Computed values

At the PET-OMat-S (machine-learned potential) level, SnS2 (space group Pa-3) shows a volume of 26.7 Å³/atom.

According to MACE-MPA-0 (machine-learned potential), zirconium silver germanide (Zr2Ag3Ge) (space group Pmm2, #25) has a bulk modulus of 98 GPa.

At the r²SCAN level, yttrium oxide (Y2O3) (space group R-3c, #167) shows an E_f of -3.84 eV/atom. When Y2O3 (cubic, Ia-3) is measured, the formation enthalpy is -455.4 kcal/mol (298 K).

At the HSE level, ScAgGa intermetallic (space group Imm2, #44) shows a D(E) averaged from about 0.4 eV below to about 0.4 eV above EF of 0.350 states/eV per atom.

According to r²SCAN, InGaB2P3Sb (space group Cm, #8) has a volume of 18.3 Å³/atom.

At the GGA-PBEsol level, SrCa2O3 (space group P-3m1) shows a static refractive index n(0) averaged over directions of 1.971 and an extraordinary minus ordinary refractive index of 0.002.

According to HSE, titanium carbide (Ti4C5) (space group I4/m, #87) has an E_f of -0.07 eV/atom.

At the mBEEF level, La7In intermetallic (space group Fm-3m, #225) shows a volume of 33.2 Å³/atom.

According to GGA-PBEsol, Sn2SiC (space group P3m1, #156) (remark: doubtful) has a D(E) averaged from about 0.2 eV below to about 0.2 eV above EF of 0.403 states/eV per atom.

According to BEEF-vdW, Mg3La3Cu2AuZn3 (space group Imm2, #44) has an E_f of -0.36 eV/atom.

According to PET-OMat-S (machine-learned potential), Al2Ir intermetallic (space group C2/m, #12) has a volume of 14.9 Å³/atom.

At the HSE level, PtNi5 (space group P-6m2) (+0.75% biaxial strain in the (0001) plane) (remark: doubtful; without LO-TO splitting) shows an ω_max(Γ) of 268 cm⁻¹.